At the PET-MAD-S 1.6+D3(BJ) (machine-learned potential) level, orthorhombic TiS3 (space group No. 63) (biaxially strained by +0.75% in the (010) plane) shows a lowest optical phonon at the zone centre (negative if imaginary) of 70.80 cm⁻¹.
At the r2SCAN level, tetragonal GaNiPt2 (space group No. 123) (+6.75% shear deformation between [001] and [100]) shows a lowest optical phonon at the zone centre (negative if imaginary) of 61.08 cm⁻¹.
According to PBEsol, Hf2Mn3Fe (space group R-3m) has a lowest optical phonon at the zone centre (negative if imaginary) of 139.8 cm⁻¹.
In experiments on unstrained MgSe (rock salt, Fm-3m), the electronic permittivity is 5.9 and the refractive index is 2.44 (at 589 nm). At the PBEsol level, rock-salt MgSe (space group No. 225) (ε_[111] = -3%, uniaxial) shows a lowest optical phonon at the zone centre (negative if imaginary) of 197.2 cm⁻¹, a mean electronic relative permittivity of 6.636, a long-wavelength refractive index (mean over directions) of 2.576 and a birefringence (extraordinary less ordinary index) of -0.007.
According to HSE06, tetragonal PtMgSrGe2 (space group No. 119) (ε_biax = +2.25% in the (001) plane, all other strains zero) has a lowest optical phonon at the zone centre (negative if imaginary) of 62.21 cm⁻¹.
At the r2SCAN level, tetragonal LaTeO (space group No. 139) shows a lowest optical phonon at the zone centre (negative if imaginary) of 48.34 cm⁻¹, a mean lattice thermal conductivity at 300 K of 5.864 W/(m K), a lattice thermal conductivity across the c axis at 300 K of 7.652 W/(m K), a lattice thermal conductivity along the c axis at 300 K of 2.286 W/(m K) and a mean lattice thermal conductivity at 300 K with a single isotope of each element of 5.964 W/(m K).
At the rVV10 level, triclinic Tl2Au2I3Br5 (space group No. 1) shows a lowest optical phonon at the zone centre (negative if imaginary) of 22.92 cm⁻¹.
According to HSE06, Pt5Au (space group P4/mmm) (+2.4% biaxial strain in the (001) plane, other dimensions held) has a lowest optical phonon at the zone centre (negative if imaginary) of 25.29 cm⁻¹.
At the PBEsol level, orthorhombic Al2GaScN4 (space group No. 25) shows a lowest optical phonon at the zone centre (negative if imaginary) of 149.2 cm⁻¹, a mean electronic relative permittivity of 5.652 and a long-wavelength refractive index (mean over directions) of 2.377.
According to PBEsol, rhombohedral ZnMg4Se5 (space group No. 160) (P = 3 GPa) has a lowest optical phonon at the zone centre (negative if imaginary) of 27.22 cm⁻¹, a mean electronic relative permittivity of 5.234, a long-wavelength refractive index (mean over directions) of 2.288 and a birefringence (extraordinary less ordinary index) of -0.038.
At the PBEsol level, tetragonal Hg2OTe (space group No. 122) shows a lowest optical phonon at the zone centre (negative if imaginary) of 15.82 cm⁻¹.
According to optB88-vdW, SrPbP (space group P4/nmm) has a lowest optical phonon at the zone centre (negative if imaginary) of 35.16 cm⁻¹.